Calculated properties

Within vdW-DF3-opt1, a tantalum atom occupying a bismuth lattice site in anti-ThCr2Si2-type La2BiO2 (substitution level 1/5) (remark: doubtful: it includes the strain energy of another functional's geometry) is found to have an energy of substitution of 5.6 eV.
Within DFT-r2SCAN, Ba3Zn4Ge2 (C2/m) is found to have an average volume per atom of 28 Å³ per atom.
Sr2NiCu (R3m) was studied in HISS, where its theoretical band gap E_g equals 0.0 eV.
Within DFT-r2SCAN, a neutral vanadium vacancy in VCrMnSi (F-43m) (simulation box of 32 atoms) (remark: doubtful) is found to have a D(E) averaged from about 0.4 eV below to about 0.4 eV above E_F of 0.466 states/eV per atom, a spin polarization near the Fermi level of -89.29 %, a cell spin magnetic moment of 21 μB and a largest on-site spin moment of 2.350 μB.
Within DFT-PBEsol, a titanium atom occupying a hafnium lattice site in HfNiAl5 (P4/mmm) (substitution level 1/4) is found to have a D(E) averaged from about 0.4 eV below to about 0.4 eV above E_F of 0.411 states/eV per atom.
A neutral silicon vacancy (site 3 of 4) in Ge5Si4C (Cm) (simulation box of 30 atoms) was studied in BEEF-vdW, where its D(E) averaged from about 0.4 eV below to about 0.4 eV above E_F equals 0.271 states/eV per atom.
Within OFR2, a neutral nitrogen vacancy (site 4 of 6) in TaW2N3 (P3m1) (pure-element reservoirs, 48-atom supercell) (remark: doubtful: it includes the strain energy of another functional's geometry) is found to have a formation energy of 2.0 eV.
Ti2BN (Cmcm) was studied in DFT-r2SCAN, where its average volume per atom equals 10 Å³ per atom.
Within PBEsol+D3(BJ), a calcium atom occupying a sodium lattice site in Na2AgP (Cmcm) (substitution level 1/16) (remark: doubtful: it includes the strain energy of another functional's geometry) is found to have an energy of substitution of -0.8 eV.
Within SCAN+rVV10, a neutral copper vacancy (site 3 of 3) in NiCu3 (C2/m) (32-site supercell, μ_Cu at the Cu-rich limit) (remark: doubtful: it includes the strain energy of another functional's geometry) is found to have a formation energy of 1.6 eV.
Within DFT-PBEsol, a slab model of the (101) surface of Co2PtNi2Al5 (thickness ≈ 8 Å, indices referred to the ordered cell, Cu substituted for the outermost Al) is found to have a D(E) averaged from about 0.2 eV below to about 0.2 eV above E_F of 0.582 states/eV per atom, a spin polarization near the Fermi level of -14.53 % and a largest on-site spin moment of 1.146 μB.
The (001) surface of Ta2MoO6 (P42/mnm) (4.3 Å film) was studied in DFT-HSE06, where its surface energy equals 2.3 J m-2.